{"compound": "Ba4VN4", "space_group": "P-1", "system": "holes", "method": "HSE06 + SOC", "300 K Seebeck coefficient when doped to 1e+18 carriers per cubic centimeter [μV/K]": 560, "300 K Seebeck coefficient when doped to 1e+19 carriers per cubic centimeter [μV/K]": 368, "300 K Seebeck coefficient when doped to 1e+20 carriers per cubic centimeter [μV/K]": 181, "300 K Seebeck coefficient when doped to 1e+21 carriers per cubic centimeter [μV/K]": 34}
{"compound": "BaAlGeH", "space_group": "P3m1", "method": "HSE06 hybrid DFT", "clamped-ion dielectric permittivity ε(∞)": 11.9, "RI": 3.46, "refractive index anisotropy (Δn)": 0.429, "below-gap reflectance": 0.304, "electronic polarisability [Å³ per formula unit]": 16.1}
{"compound": "PSbTi₂", "space_group": "P6₃/mmc", "method": "r2SCAN meta-GGA", "electron-phonon coupling strength": 0.14, "partial λ of the lowest three phonon branches relative to λ_tot [%]": 10, "Tc [K]": 0.00, "anisotropic superconducting transition temperature [K]": 0.00, "phonon-enhanced Sommerfeld coefficient [mJ/(K² mol of formula units)]": 3.5, "spin-summed density of states at the Fermi energy [per eV per atom]": 0.32}
{"compound": "Re2O5(SO4)2", "space_group": "Pba2", "method": "r2SCAN meta-GGA", "na": 1.810, "refractive index for polarisation parallel to the b-axis": 1.874, "refractive index for light polarized along the c axis": 1.685}
{"compound": "AlScSe₅Sr₂", "space_group": "Cmc2₁", "method": "r²SCAN + SOC", "intrinsic σ/τ at 900 K [×10¹⁸ per Ω m s]": 8.5e-05}
{"compound": "H₂KO₆P₂V", "space_group": "Cmc2₁", "method": "r²SCAN+U", "remark": "without LO-TO splitting", "top zone-centre optical mode [cm^-1]": 2557}
{"compound": "Bi₄Th₃", "space_group": "I4̄3d", "system": "at 300 K", "method": "r²SCAN+rVV10", "median mean free path of heat-carrying phonons [nm]": 20, "median group velocity vg of the heat carriers [km s⁻¹]": 1.6, "median relaxation time of heat-carrying phonons [ps]": 15}
{"compound": "Ca₃In₂P₄", "space_group": "Pnnm", "method": "r²SCAN + SOC", "intrinsic carrier concentration ni at T = 600 K [per cm³]": 5.8e+14, "intrinsic carrier concentration ni at T = 900 K [per cm³]": 5.3e+16}